2H-S2W (P63/mmc), Mo_W–C_S complex, 2H polytype, lattice fixed to experiment, defect charge 0, point group Cs | r2SCAN | mean separation of the defect's carbon atom from 2 neighbouring tungsten atoms: 2.015 angstrom | total magnetic moment (spin contribution): 0 μB